We ran LAK on a (001) slab of Sn₄OF₆ (No. 19) (8.0 Å film) and found that its calculated direct gap Eg,dir is 4.005 eV.
When a (0001) film of Fe (about 8 Å thick, with Ag for the outermost Fe) is calculated with MS0, the magnetization M is 1.29 μB per atom.
We ran optPBE-vdW on a (001) slab of Ti-Ir-Zn compound Ti₅Ir₆Zn (No. 71) (6.2 Å film) (remark: doubtful: it includes the strain energy of another functional's geometry) and found that its specific surface energy is 2.41 J m⁻².
When the strontium nickel tin germanide SrNiSn₂Ge (No. 107) is calculated with AM05, the electronic density of states near the Fermi level (within about 0.4 eV) is 0.324 states/eV per atom.
We ran LDA (VWN) on a (0001) film of FeCo4 (about 8 Å thick ({111} on the underlying cubic axes), with Pt for the outermost Co) and found that its electronic density of states near the Fermi level (within about 0.2 eV) is 1.020 states/eV per atom, its spin polarisation in the vicinity of the Fermi level is -21.35 % and its largest local magnetic moment (spin contribution) is 2.423 μB.
We ran r²SCAN on a (112̄0) slab of sodium oxide NaO (No. 194) (3.7 Å film) (remark: doubtful: two programs disagree under PBEsol) and found that its conduction band minimum below the vacuum level is 0.79 eV.
When Au replacing Cu (Au_Cu) in strontium copper germanide SrCuGe (No. 129) (1 in 8) is calculated with HSE, the electronic density of states near the Fermi level (within about 0.4 eV) is 0.405 states/eV per atom.
We ran r²SCAN on As replacing P (As_P) in InAl₃N₃P (No. 6) (1 in 4) and found that its lattice constant a is 5.600 Å, its lattice constant b is 3.370 Å, its c-axis length is 5.859 Å, its average distance from the impurity site to the 4 nearest atoms is 2.349 Å and its per-atom volume change ΔV/V0 is 0.726 %.
When a neutral vacancy on the Ti sublattice (V_Ti) in manganese titanium oxide MnTi₂O₄ (No. 141) (28-atom cell, from the pure elements) is calculated with GGA-PBEsol, the formation energy E_f is 1.85 eV.
We ran r²SCAN on a (100) slab of Hf-Co-Pt compound HfCoPt₂ (No. 139) (5.8 Å film) and found that its electron work function is 4.58 eV.
When a (100) slab of SrZnOTe (No. 36) (6.4 Å film) is calculated with GGA-PBEsol, the ionization potential is 4.88 eV.
We ran HSE06+D3 on Al₂InGaSe₂S₂ (No. 8) and found that its calculated energy gap is 2.28 eV.